DFT results

DFT-PBEsol predicts that TiHfGe2O8 (No. 82) (at 4 GPa) has an ε(0) of 25.
vdW-DF2 gives CuSn (P6/mmm) (remark: without LO-TO splitting) an ω_max(Γ) of 170 cm⁻¹.
DFT (LDA) predicts that BeMgSi2P4 (No. 82) has an effective mass of electrons of 0.42 m0.
r²SCAN+rVV10 gives PdNiSi4 (No. 123) (remark: doubtful) an average DOS within approximately ±0.4 eV of the Fermi level of 0.271 states/eV per atom.
DFT-HSE06 gives RuLaBa2O6 (No. 148) (-1% uniaxial strain along [0001]) (remark: not the ground state) an a of 6.081 angstrom, a c lattice constant of 14.49 angstrom, a D_calc of 6.555 g/cm^3, an average nearest-neighbor distance ⟨d_NN⟩ of 2.152 angstrom, a minimum distance from La to its nearest neighbors of 2.352 angstrom and a distance from lanthanum to the furthest atom in its first coordination sphere of 2.352 angstrom.
r²SCAN+D3(BJ)-ATM gives Sr6Te5Se (No. 12) a formation energy from the elements of -2.1 eV atom⁻¹.
N12 predicts that Mg3AsCl3 (Pm-3m) has an ε(0) of 19.
DFT (LDA) predicts that Ga4In2PSb5 (P3m1) (+2.4% biaxial strain in the (11-20) plane) has a calculated electronic band gap of 0.0 eV.
DFT-PBEsol predicts that GeHf2C3 (No. 156) (remark: doubtful) has an effective mass of electrons of 0.57 m0.
TM predicts that Cu2RhHf3 (No. 123) has an average DOS within approximately ±0.2 eV of the Fermi level of 1.079 states/eV per atom.
LC-ωPBE predicts that Ge2C3 (No. 12) (on the lattice of Si2C3) has a calculated E_g^dir of 7.401 eV.
rVV10 gives Ge3S2Se3Te (No. 156) (on the lattice of Hf3S2Se3Te) an average DOS within approximately ±0.2 eV of the Fermi level of 0.448 states/eV per atom.